| Compound | System | Functional | Remark | Result |
|---|---|---|---|---|
| substitutional defect F_Se in an unsupported 1T-HfSe$_{2}$ sheet one monolayer thick | - | r2SCAN+rVV10 | depends on the cell's size; not checked against measurements | E^f[D^0] with F$_{2}$ gas and solid Se as reservoirs -2.25 eV |
| Ge | interstitial H, Δμ$_{i}$ = 0 for all elements, relative to the elemental phases | HSE06 | an unsure finite-size correction; not checked against measurements | formation energy with the Fermi level at midgap 1.52 eV; energetically most favorable charge state, Fermi level halfway between VBM and CBM 1 e; formation energy E$_{f}$ of the defect with charge +1 for a Fermi level at the top of the valence band 1.14 eV; formation energy E$_{f}$ of the defect with charge -1 for a Fermi level at the top of the valence band 2.04 eV |
| the third transition state in the aqueous cleavage of the Si-N bond of Si(NHSiH3)(NH2)2-NHSiH3 (a cluster model of silicon nitride) by F⁻ | 3 further explicit waters, etchant at 1 mol/L, associative path; at this point: Si-N breaks | ωB97M-V/SMD//B3LYP-D4 | - | Wiberg index of the scissile Si–N bond to the leaving group 0.17; intrinsic atomic orbital partial charge on the central silicon atom 1.80 e; q$_{IAO}$(leaving N) -1.00 e |
| hydroxylated β-Ga$_{2}$O$_{3}$(010) surface (5.8 terminal OH nm⁻², 5.8 bridging OH nm⁻²) | reaction O-H* + AlMe2(OiPr) → O-AlMe(OiPr)* + CH4 (first ligand exchange), surface cell area 1.37 nm² | transition-state theory on r2SCAN+rVV10 | this method missed its lab check on barriers | log10 k (s⁻¹) for barrier crossing from the adsorbed state, 100 °C 4.0; log10 k (s⁻¹) for barrier crossing from the adsorbed state, 200 °C 5.7; log10 k (s⁻¹) for barrier crossing from the adsorbed state, 300 °C 6.8; log10 k (s⁻¹) for barrier crossing from the adsorbed state, 400 °C 7.5 |
| otherwise H-covered 4H-SiC(0001) with bilayer steps | reaction PH2* → PH* + H* (decomposition of an adsorbed fragment; the group's H moves to a surface C atom that is two bonds from its site) at two neighbouring atoms of a step's edge (C-PH2 and bare C), 2.62 nm² cell | transition-state theory on ωB97M-V//r2SCAN+rVV10 with a CCSD(T) cluster correction | r2SCAN+rVV10 missed its lab check on barriers | log10 of the rate coefficient in s⁻¹ for crossing the barrier from the path's starting point at 1100 °C 10.7; log10 of the rate coefficient in s⁻¹ for crossing the barrier from the path's starting point at 1350 °C 11.0; log10 of the rate coefficient in s⁻¹ for crossing the barrier from the path's starting point at 1600 °C 11.3 |
| hydrogenated amorphous SiC with 42 atomic percent hydrogen (simulated as Si$_{40}$C$_{44}$H$_{60}$) | reaction Si-Si + H2 → Si-H + H-Si of one molecule with one Si-Si bond, at one 2.4 Å bond picked as typical, with the attacked Si bonded to 3 C and 1 Si, and the leaving Si to 1 H, 1 C and 2 Si at angles of 106°, 107° and 115° to the bond | transition-state theory on r2SCAN+rVV10 | not checked against measurements; the glass is a bond-switching model; other bonds change too; the highest of 2 saddles; a higher saddle may lie on the way; no tunnelling or back reaction | pre-exponential factor including the ZPE term at 25 °C (log10 of the value in s⁻¹) 10.6; lg k at 400 °C (rate constant k in s⁻¹, reactant molecule already beside the bond) -8.6; log10 of the number of reactions per bond per second at 400 °C when equilibrated with the gas at 1 bar -12.1; pre-exponential factor including the ZPE term at 400 °C (log10 of the value in s⁻¹) 10.4; lg k at 900 °C (rate constant k in s⁻¹, reactant molecule already beside the bond) -0.7; log10 of the number of reactions per bond per second at 900 °C when equilibrated with the gas at 1 bar -4.2 |
| a-In–Ga–Zn–O with cation ratio In:Ga:Zn = 1:3:6 | O atom (neighbours Ga at 1.84 Å (which has 4 O), Ga at 1.96 Å (3 O), Zn at 2.08 Å (4 O), Zn at 2.14 Å (5 O); 3.02 Å from the defect) at an O vacancy holding two H (charge 0; as two H on metals; the missing O was bonded to 1 Ga and 3 Zn; nearest metals Zn at 2.0 Å, Zn at 2.1 Å, Ga at 2.6 Å, Zn at 2.8 Å and Zn at 3.3 Å) | HSE06 ΔSCF on r2SCAN geometries | not checked against measurements; a learned potential made the glass | XPS chemical shift ΔE$_{b}$ of the O 1s level relative to its mean in the defect-free film 0.67 eV |
| dissociation of adsorbed CH$_{3}$C(O)CHC(O)CHO into adsorbed CH$_{3}$C(O)CHC(O)CO and H on Cu(111) | - | RPBE//rev-vdW-DF2 | not checked against measurements | Δ$_{r}$E for separately adsorbed species 0.15 eV |